DFT results

formula & symmetry & functional & result \\
\hline
C30H22N8O2 & P-1 & r2SCAN+rVV10 & number of 2p electrons per carbon atom in filled states 2.7; centroid of the occupied C 2p PDOS (E_VBM = 0) -4.97 eV; number of 1s electrons per hydrogen atom in filled states 0.6; centroid of the occupied H 1s PDOS (E_VBM = 0) -5.77 eV; number of 2p electrons per oxygen atom in filled states 5.1; centroid of the occupied O 2p PDOS (E_VBM = 0) -2.98 eV \\
sodium thallium indium iodide NaTlIn2I4 & P2/m & r2SCAN+rVV10 & number of 5p electrons per iodine atom in filled states 5.3; centroid of the occupied I 5p PDOS (E_VBM = 0) -2.72 eV \\
ZrNb3C4 & Cmmm & DFT (r2SCAN) & number of 4d electrons per zirconium atom in filled states 2.8; number of 4d electrons per niobium atom in filled states 3.8; number of 2p electrons per carbon atom in filled states 3.3; carbon 2p band centre (filled states only, Fermi level at zero) -4.15 eV \\
NH6AsO4 & I-42d & DFT (r2SCAN) & number of 2p electrons per nitrogen atom in filled states 4.2; centroid of the occupied N 2p PDOS (E_VBM = 0) -6.23 eV; number of 1s electrons per hydrogen atom in filled states 0.4; centroid of the occupied H 1s PDOS (E_VBM = 0) -6.28 eV; number of 4s electrons per arsenic atom in filled states 0.5; centroid of the occupied As 4s PDOS (E_VBM = 0) -8.28 eV \\
Mg3FePt12 & P4/mmm & DFT (r2SCAN) & number of 3d electrons per iron atom in filled states 6.4; iron 3d band centre (filled states only, Fermi level at zero) -4.12 eV; number of 5d electrons per platinum atom in filled states 9.0; platinum 5d band centre (filled states only, Fermi level at zero) -3.42 eV \\
lanthanum silver silicide La2AgSi2 & P4/mbm & DFT (r2SCAN) & number of 3p electrons per silicon atom in filled states 3.0; silicon 3p band centre (filled states only, Fermi level at zero) -2.18 eV \\
cesium lead neptunium chloride CsPbNpCl6 & Imma & r2SCAN+U & number of 5f electrons per neptunium atom in filled states 4.2; centroid of the occupied Np 5f PDOS (E_VBM = 0) -0.32 eV; number of 3p electrons per chlorine atom in filled states 5.5; centroid of the occupied Cl 3p PDOS (E_VBM = 0) -3.05 eV \\
yttrium manganese ruthenium silicide YMnRuSi2 & I-4m2 & DFT (r2SCAN) & number of 3p electrons per silicon atom in filled states 3.0; silicon 3p band centre (filled states only, Fermi level at zero) -3.52 eV \\
lanthanum copper gallium germanide La2Cu4GaGe3 & P-4m2 & DFT (r2SCAN) & number of 4s electrons per gallium atom in filled states 1.3; gallium 4s band centre (filled states only, Fermi level at zero) -6.29 eV; number of 4p electrons per gallium atom in filled states 2.3; gallium 4p band centre (filled states only, Fermi level at zero) -3.13 eV; number of 4s electrons per germanium atom in filled states 1.4; germanium 4s band centre (filled states only, Fermi level at zero) -8.71 eV \\
Pt7InGe2Bi2 & I4/mmm & DFT (r2SCAN) & number of 5d electrons per platinum atom in filled states 9.0; platinum 5d band centre (filled states only, Fermi level at zero) -3.15 eV; number of 5s electrons per indium atom in filled states 1.1; indium 5s band centre (filled states only, Fermi level at zero) -6.60 eV; number of 5p electrons per indium atom in filled states 2.1; indium 5p band centre (filled states only, Fermi level at zero) -4.40 eV \\
gold sulfide AuS & C2/c & DFT (r2SCAN) & number of 5d electrons per gold atom in filled states 9.4; gold 5d band centre (filled states only, Fermi level at zero) -4.44 eV; number of 3p electrons per sulfur atom in filled states 4.6; sulfur 3p band centre (filled states only, Fermi level at zero) -4.36 eV \\
cesium nickel rhodium bromide CsNiRhBr6 & P312 & r2SCAN+U+rVV10 & number of 4p electrons per bromine atom in filled states 5.4; centroid of the occupied Br 4p PDOS (E_VBM = 0) -2.21 eV \\
thallium cerium bismuth selenide Tl3CeBi3Se8 & R-3m & r2SCAN+rVV10 & number of 6s electrons per thallium atom in filled states 1.9; centroid of the occupied Tl 6s PDOS (E_VBM = 0) -4.63 eV; number of 6p electrons per thallium atom in filled states 1.0; number of 5d electrons per cerium atom in filled states 2.1; number of 4f electrons per cerium atom in filled states 1.0; centroid of the occupied Ce 4f PDOS (E_VBM = 0) -1.16 eV \\
LaRuSn intermetallic & C2/m & DFT (r2SCAN) & number of 5s electrons per tin atom in filled states 1.4; tin 5s band centre (filled states only, Fermi level at zero) -7.68 eV; number of 5p electrons per tin atom in filled states 2.7; tin 5p band centre (filled states only, Fermi level at zero) -2.63 eV \\
titanium iron germanide Ti6FeGe2 & P-62m & DFT (r2SCAN) & number of 3d electrons per titanium atom in filled states 2.9; titanium 3d band centre (filled states only, Fermi level at zero) -1.42 eV; number of 3d electrons per iron atom in filled states 7.0; iron 3d band centre (filled states only, Fermi level at zero) -1.94 eV; number of 4s electrons per germanium atom in filled states 1.4; germanium 4s band centre (filled states only, Fermi level at zero) -9.05 eV \\
lanthanum scandium germanide LaScGe2 & Pnma & DFT (r2SCAN) & number of 4s electrons per germanium atom in filled states 1.4; germanium 4s band centre (filled states only, Fermi level at zero) -8.78 eV; number of 4p electrons per germanium atom in filled states 2.9; germanium 4p band centre (filled states only, Fermi level at zero) -2.78 eV \\
sodium manganese iodide NaMn3I8 & R-3m & r2SCAN+U+rVV10 & number of 3d electrons per manganese atom in filled states 5.3; manganese 3d band centre (filled states only, Fermi level at zero) -4.03 eV; number of 5p electrons per iodine atom in filled states 5.5; iodine 5p band centre (filled states only, Fermi level at zero) -1.85 eV \\
CrPd4Cu3 & P4/mmm & DFT (r2SCAN) & number of 3d electrons per chromium atom in filled states 4.8; chromium 3d band centre (filled states only, Fermi level at zero) -1.84 eV; number of 4d electrons per palladium atom in filled states 9.4; palladium 4d band centre (filled states only, Fermi level at zero) -2.89 eV; number of 3d electrons per copper atom in filled states 9.8; copper 3d band centre (filled states only, Fermi level at zero) -2.14 eV \\
Rb2MnPo2S6 & P63/mcm & r2SCAN+rVV10 & number of 4p electrons per rubidium atom in filled states 6.0; centroid of the occupied Rb 4p PDOS (E_VBM = 0) -11.21 eV; number of 3d electrons per manganese atom in filled states 5.3; centroid of the occupied Mn 3d PDOS (E_VBM = 0) -2.40 eV; number of 6p electrons per polonium atom in filled states 2.9; number of 3p electrons per sulfur atom in filled states 4.9 \\
strontium platinum scandium oxide Sr2PtScO6 & C2/m & DFT (r2SCAN) & number of 5d electrons per platinum atom in filled states 7.3; platinum 5d band centre (filled states only, Fermi level at zero) -4.66 eV; number of 3d electrons per scandium atom in filled states 1.3; scandium 3d band centre (filled states only, Fermi level at zero) -3.29 eV; number of 2p electrons per oxygen atom in filled states 5.0; oxygen 2p band centre (filled states only, Fermi level at zero) -2.76 eV \\
Hg2SeS & P-4m2 & r2SCAN+rVV10 & number of 5d electrons per mercury atom in filled states 10; mercury 5d band centre (filled states only, Fermi level at zero) -6.62 eV; number of 4p electrons per selenium atom in filled states 5.0; selenium 4p band centre (filled states only, Fermi level at zero) -2.54 eV; number of 3p electrons per sulfur atom in filled states 5.0; sulfur 3p band centre (filled states only, Fermi level at zero) -2.92 eV \\
scheelite-type NaTcO4 & I41/a & DFT (r2SCAN) & number of 4d electrons per technetium atom in filled states 4.2; centroid of the occupied Tc 4d PDOS (E_VBM = 0) -4.31 eV; number of 2p electrons per oxygen atom in filled states 4.7; centroid of the occupied O 2p PDOS (E_VBM = 0) -1.93 eV \\
C10H10Cl4N4Zn & C2/c & r2SCAN+rVV10 & number of 3d electrons per zinc atom in filled states 10; centroid of the occupied Zn 3d PDOS (E_VBM = 0) -5.05 eV; number of 2p electrons per carbon atom in filled states 2.7; centroid of the occupied C 2p PDOS (E_VBM = 0) -5.02 eV; number of 2p electrons per nitrogen atom in filled states 3.9; centroid of the occupied N 2p PDOS (E_VBM = 0) -5.08 eV \\
cesium uranium neptunium selenide Cs3UNp2Se6 & C2/m & r2SCAN+rVV10 & number of 5f electrons per neptunium atom in filled states 4.2; centroid of the occupied Np 5f PDOS (E_VBM = 0) -1.08 eV; number of 4p electrons per selenium atom in filled states 4.8; centroid of the occupied Se 4p PDOS (E_VBM = 0) -3.23 eV \\